{"compound": "stibnite Sb2S3", "space_group": "Pnma", "system": "Bi on Sb's site, on the 4c site with 6 S neighbours at a mean 2.84 Å", "method": "r²SCAN+rVV10", "Bader charge of the Bi atom (defect charge +2) [e]": 1.41, "Bader charge of the Bi atom (defect charge 0) [e]": 1.34, "Bader charge of the Bi atom (defect charge -2) [e]": 1.32}
{"compound": "scandium aluminum nitride ScAl₇N₈", "space_group": "Cm, No. 8", "system": "Bi substituting for Sc (Bi_Sc), an ordered alloy", "method": "r²SCAN", "remark": "this charge state isn't settled", "Bader charge of the Bi atom (defect charge -2) [e]": 0.36}